Calculated properties

## Cu2Bi2O5 (space group Pbcm)
r²SCAN+rVV10 results
volume: 13.6 Å³/atom